[LDA] ZrGe (Pnma): density of states within about 0.2 eV of the Fermi energy = 0.247 states/eV per atom
[PET-OMat-S (machine-learned potential)] Ca3Ni4In4 (I-43m, cubic): min. optical phonon freq. at Γ (imag. as negative) = 48.01 cm^-1
[r2SCAN] Na2YAgI6 (R3): lattice parameter along the a axis = 7.862 Å, cell parameter along the c axis = 21.99 Å
[PBEsol] LaO2 (C2/m, monoclinic), (010) face, 10.2 Å thick film: electron affinity χ = 1.1 eV
[PBEsol] wadsleyite (magnesium orthosilicate) (Imma, orthorhombic), Cd_Si, site fraction 1/8: substitution energy = 9.4 eV
[PBEsol] ordered Ga0.25Al0.75Sb0.25P0.25As0.5 (Amm2, orthorhombic): electron band mass = 0.21 m_0
[LDA] La2NiCuO6, (11-20) thin film, thickness t ≈ 11 Å: density of states within about 0.2 eV of the Fermi energy = 0.351 states/eV per atom
[PBEsol] In3PAs2 (Pm): ΔEf = -0.2 eV per atom
[LDA] ordered CdSe0.5S0.5 (Cmmm, orthorhombic): atomic volume = 27 Å³/atom
[r2SCAN+rVV10] ε-molybdenum(VI) oxide, Zn_Mo, 25% Zn doping: lattice parameter along the a axis = 3.935 Å, lattice constant b = 3.673 Å, cell parameter along the c axis = 7.175 Å, ⟨dNN⟩ (dopant site, 4-fold coordination) = 2.011 Å, change in cell volume per atom = 0.900 %
[r2SCAN] eta2-AlCu, Pd_Al (next to 5 Al and 6 Cu), site fraction 1/15: density of states within about 0.4 eV of the Fermi energy = 0.218 states/eV per atom
[r2SCAN+rVV10] Hf2ZrNi2Si3 (C2/m, monoclinic), Pd_Ni (site 1 of 2), site fraction 1/12: density of states within about 0.4 eV of the Fermi energy = 0.482 states/eV per atom